Fe3Co6NiPd5 [Cm]
functional: MACE-MPA-0 (machine-learned potential)
remark: doubtful
enthalpy of mixing ΔH$_{mix}$ from the R3m end members FeCo$_{2}$Ni$_{2}$ and FeCo$_{2}$Pd$_{2}$: 10.03 meV atom⁻¹